DFT results

1. ScMnN$_2$ (Pmmn): DFT-r2SCAN largest local moment 3.16 μB, μ$_{0M}$ 0.00 T, lowest energy among non-FM spin configurations, referenced to FM -22 meV per magnetic atom